Ta2CS (space group R-3m), -3.6% biaxial strain in the (10-10) plane, other dimensions held by PBEsol => mean distance to the nearest neighbour 2.226 Å, shortest distance from C to its first shell of neighbours 2.120 Å, longest distance from C to its first shell of neighbours 2.152 Å
MnPO₄ (space group Cmcm), +2% biaxial strain in the (001) plane, other dimensions held by PBE => mean distance to the nearest neighbour 1.610 Å, shortest distance from P to its first shell of neighbours 1.544 Å, longest distance from P to its first shell of neighbours 1.575 Å
LiSnSb (lithium tin antimonide) (space group Cmc2₁), on the lattice of LiZnSb by PBEsol => mean distance to the nearest neighbour 2.695 Å, mean distance from the Sn site to its 7 nearest neighbours 2.830 Å
Sr₂Hg₄CdAl intermetallic (space group R3̄m), on the lattice of Sr2Hg4CdIn by PBEsol => mean distance to the nearest neighbour 3.194 Å, mean distance from the Al site to its 14 nearest neighbours 3.412 Å
SnPtS4, sheet, on the lattice of SnPtSe4 by PBEsol => mean distance to the nearest neighbour 2.443 Å, height between the outermost atoms 2.648 Å, mean distance from the S site to its 3 nearest neighbours 2.515 Å
AuCoSi₂As₂ (space group R3m), on the lattice of CoZnSi2As2 by PBEsol => mean distance to the nearest neighbour 2.402 Å, mean distance from the Au site to its 8 nearest neighbours 2.657 Å
PbCdS2 (space group P4/mmm), on the lattice of SnCdS2 by PBEsol => mean distance to the nearest neighbour 2.779 Å, mean distance from the Pb site to its 6 nearest neighbours 2.784 Å
Hf2ZrSnO8 (space group Pmm2), on the lattice of Hf2ZrTiO8 by PBEsol => mean distance to the nearest neighbour 2.040 Å, mean distance from the Sn site to its 4 nearest neighbours 2.044 Å
AlB₃N₃As (space group Imm2), on the lattice of AlB3N3P by rev-vdW-DF2 => mean distance to the nearest neighbour 1.545 Å, mean distance from the As site to its 3 nearest neighbours 1.927 Å
TaNbVC₂ (tantalum niobium vanadium carbide) (space group R3m), +2.25% uniaxial strain along [0001], other dimensions held by r²SCAN => mean distance to the nearest neighbour 2.156 Å, shortest distance from Ta to its first shell of neighbours 2.154 Å, longest distance from Ta to its first shell of neighbours 2.154 Å
MgZnO₂ (magnesium zinc oxide) (space group P4/mmm), +3% uniaxial strain along [110], other dimensions held by PBEsol => mean distance to the nearest neighbour 2.119 Å, shortest distance from Zn to its first shell of neighbours 2.119 Å, longest distance from Zn to its first shell of neighbours 2.188 Å
HfGeO₄ (space group P4̄m2), on the lattice of HfTiO4 by PBEsol => mean distance to the nearest neighbour 1.969 Å, mean distance from the Ge site to its 4 nearest neighbours 1.945 Å
Sc₆ZnInC₂ (scandium zinc indium carbide) (space group P4/mmm), on the lattice of Lu6ZnInC2 by PBEsol => mean distance to the nearest neighbour 2.546 Å, mean distance from the Sc site to its 2 nearest neighbours 2.352 Å
Cu4HfSnO8 (space group P2/m), on the lattice of Cd4HfSnO8 by PBE => mean distance to the nearest neighbour 1.912 Å, mean distance from the Cu site to its 6 nearest neighbours 2.408 Å
EuPbTe₂ (europium lead telluride) (space group R3̄m), +1.6% uniaxial strain along [0001], other dimensions held by PBE => mean distance to the nearest neighbour 3.303 Å, shortest distance from Pb to its first shell of neighbours 3.318 Å, longest distance from Pb to its first shell of neighbours 3.318 Å
CaRuO2Se (space group P4/mmm), on the lattice of CaRuO2S by PBE => mean distance to the nearest neighbour 2.213 Å, mean distance from the Se site to its 6 nearest neighbours 2.665 Å
Zr2TaCo3 (space group Cm), on the lattice of Ti2TaCo3 by PBEsol => mean distance to the nearest neighbour 2.417 Å, mean distance from the Zr site to its first shell of neighbours 2.667 Å
3R-MoSe₂, +1% biaxial strain in the (0001) plane, other dimensions held by rev-vdW-DF2 => mean distance to the nearest neighbour 2.547 Å, shortest distance from Se to its first shell of neighbours 2.547 Å, longest distance from Se to its first shell of neighbours 2.548 Å
Ba₂ZrRuO₆ (barium zirconium ruthenium oxide) (space group C2/m), on the lattice of Sr2ZrRuO6 by PBE => mean distance to the nearest neighbour 2.164 Å, mean distance from the Ba site to its 12 nearest neighbours 2.864 Å
Sn₂CGe (space group P6₃mc), +2% biaxial strain in the (0001) plane, other dimensions held by PBEsol => mean distance to the nearest neighbour 2.337 Å, shortest distance from C to its first shell of neighbours 2.205 Å, longest distance from C to its first shell of neighbours 2.374 Å
Ta₃Nb₂Ru₅ intermetallic (space group P2/m), +4.5% shear strain between [001] and [010] by PBE => mean distance to the nearest neighbour 2.626 Å, shortest distance from Nb to its first shell of neighbours 2.665 Å, longest distance from Nb to its first shell of neighbours 3.082 Å
MoHfSe₂Te₂, ultrathin sheet by PBE => mean distance to the nearest neighbour 2.656 Å, height between the outermost atoms 3.529 Å, lattice constant a 3.632 Å, lattice constant b 6.270 Å, mean distance from the Mo site to its 6 nearest neighbours 2.692 Å
B19 TiPt (space group Pmma), on the lattice of MoPt by PBEsol => mean distance to the nearest neighbour 2.677 Å, mean distance from the Ti site to its 12 nearest neighbours 2.770 Å
beta-AlGaO₃, +1.8% shear strain between [010] and [001] by PBEsol => mean distance to the nearest neighbour 1.807 Å, shortest distance from Ga to its first shell of neighbours 1.930 Å, longest distance from Ga to its first shell of neighbours 2.094 Å
Zr3SnS8 (space group Imm2), on the lattice of Mo3SnS8 by PBE+D3(BJ) => mean distance to the nearest neighbour 2.511 Å, mean distance from the Zr site to its 6 nearest neighbours 2.511 Å
cubic perovskite ScLaO₃, on the lattice of LaTiO3 by PBE => mean distance to the nearest neighbour 2.141 Å, mean distance from the Sc site to its 6 nearest neighbours 1.978 Å
Hf3Si3N8 (space group R3), +1.5% uniaxial strain along [1-100], other dimensions held by PBEsol => mean distance to the nearest neighbour 1.805 Å, shortest distance from Hf to its first shell of neighbours 1.961 Å, longest distance from Hf to its first shell of neighbours 2.202 Å
Nb₂MoN₃ (niobium molybdenum nitride) (space group P6̄m2), on the lattice of W2MoN3 by PBEsol => mean distance to the nearest neighbour 2.173 Å, mean distance from the Nb site to its 6 nearest neighbours 2.193 Å
NbSe2, sheet, +0.75% biaxial strain in its plane by PBE => mean distance to the nearest neighbour 2.621 Å, height between the outermost atoms 3.339 Å, shortest distance from Nb to its first shell of neighbours 2.621 Å, longest distance from Nb to its first shell of neighbours 2.621 Å
ZrWC (zirconium tungsten carbide) (space group P3m1), -2.25% biaxial strain in the (11-20) plane, other dimensions held by r²SCAN => mean distance to the nearest neighbour 2.157 Å, shortest distance from W to its first shell of neighbours 2.116 Å, longest distance from W to its first shell of neighbours 2.136 Å
SnZrSe₂Te₂, ultrathin sheet, -3% biaxial strain in its plane by PBEsol => mean distance to the nearest neighbour 2.720 Å, height between the outermost atoms 3.546 Å, shortest distance from Sn to its first shell of neighbours 2.724 Å, longest distance from Sn to its first shell of neighbours 2.933 Å
CdSn₃O₄ (cadmium tin oxide), ultrathin sheet, on the lattice of PbSn3O4 by PBEsol => mean distance to the nearest neighbour 2.185 Å, height between the outermost atoms 2.297 Å, mean distance from the Cd site to its 4 nearest neighbours 2.166 Å